Calculations on the dissociation of adsorbed CH3CH2I into adsorbed C2H5 and I on I-precovered Ru(0001) (4.9 I atoms per nm²) (surface cell area 1.02 nm²) with r²SCAN+rVV10//rev-vdW-DF2 (remark: the same calculation in rev-vdW-DF2 missed its lab check on clean surfaces' barriers; any barrier to entering the layer is left out; further bonds break past the saddle) yield an energy of the transition state relative to the gas-phase reactant of -0.55 eV.

Calculations on CO2* decomposition into CO* and O* on molybdenum (321) precovered with 9.0 CO nm⁻² (surface cell area 1.11 nm²) with RPBE//rev-vdW-DF2 (remark: the layer has a lower arrangement that the search missed; the barrier may be far too high, as the path may not begin at the reactant's lowest pose; the layer rearranges into a higher form than its reference, and a lower one may exist; the search may have missed a lower arrangement of the layer; any barrier to entering the layer is left out) yield an energy of the transition state relative to the gas-phase reactant of 0.43 eV.

With rev-vdW-DF2, we obtain for the reaction Rh(C2H4)2(acac)* → Rh(CH3C(O)CHC(CH2)O)(C2H4)2* + H* on Rh(111) precovered with 10.2 H per nm² (1.57 nm² cell, acac: acetylacetonate) (remark: this method missed its lab check on clean surfaces' barriers; any barrier to entering the layer is left out) an energy of the transition state relative to the gas-phase reactant of -1.61 eV.